Calculated properties

crystal  symmetry  system  theory  result  lab value
CdSn2Te3  P-3m1  neutral Cd interstitial, 24-atom cell  SCAN  density of states within about 0.4 eV of the Fermi energy 0.231 states/eV per atom  -
monoclinic Ge2Si3(001)  C2/m  10.6 Å layer with hydrogen surface passivation  GGA-PBEsol  electron affinity χ 3.73 eV  -
tetragonal AlInGa2As4  P-42m  -  r²SCAN  cell volume per atom 24.1 Å³ per atom  -
willemite-II Si3N4  I-43d  -  LAK  calculated maximum gap around the Fermi energy 5.196 eV; calculated occupied-unoccupied gap 5.196 eV  Si3N4 (amorphous): band gap 5.0 eV (approximate value)